Simulation summary

Calculations on Co3Ag2Cu3 (P3m1) with r2SCAN yield a density of electronic states g(E) within roughly 0.4 eV on either side of the Fermi level of 0.534 states/eV per atom, an electron spin polarization in an energy window around EF of -48.23 % and a max. atomic spin moment ms of 2.000 μ_B.
With r2SCAN, we obtain for P substituting for As in Sc3AsS2 (C2/m) (1 in 5) a density of electronic states g(E) within roughly 0.4 eV on either side of the Fermi level of 0.441 states/eV per atom.
With PBEsol, we obtain for Zn_Ga in GaTa2C (No. 160) (x_Zn = 25%) a density of electronic states g(E) within roughly 0.4 eV on either side of the Fermi level of 0.312 states/eV per atom.
With r2SCAN+SOC, we obtain for Si_Ge in La4Ge2As (No. 122) (1 out of 8) a density of electronic states g(E) within roughly 0.4 eV on either side of the Fermi level of 0.708 states/eV per atom.
Calculations on neutral Cu_i in MnS2 (No. 6) (24-atom supercell) with r2SCAN+rVV10 yield a density of electronic states g(E) within roughly 0.4 eV on either side of the Fermi level of 0.346 states/eV per atom, an electron spin polarization in an energy window around EF of 12.70 %, a cell spin magnetic moment of 0.603 μ_B and a max. atomic spin moment ms of 3.360 μ_B.
Calculations on Ga substituting for Sn (site 1 of 3) in Ba2AgIn3Sn4 (C222) (1 in 12) with PBEsol yield a density of electronic states g(E) within roughly 0.4 eV on either side of the Fermi level of 0.359 states/eV per atom.
Calculations on neutral B_i in NbTa5C6 (No. 164) (48-atom supercell) with HSEsol yield a density of electronic states g(E) within roughly 0.4 eV on either side of the Fermi level of 0.252 states/eV per atom.
With PBEsol, we obtain for Hg_Zn (site 2 of 5) in Zn10YCa (No. 47) (1 out of 20) a density of electronic states g(E) within roughly 0.4 eV on either side of the Fermi level of 0.325 states/eV per atom.